Calculated properties

Task: estimate the r2SCAN+rVV10 result for ZrBi2 (space group Pnnm).
Answer: mean Bader charge (Zr) 1.33 e and mean Bader charge (Bi) -0.66 e

Q: What does r2SCAN shifted to the HSE06 gap give for (NH4)2Ge7O15 (space group C2/c)?
A: The refractive index at 589 nm (at 25° from a) is 1.68, the refractive index at 589 nm (at 39° from c) is 1.69 and the refractive index at 589 nm (along b) is 1.69.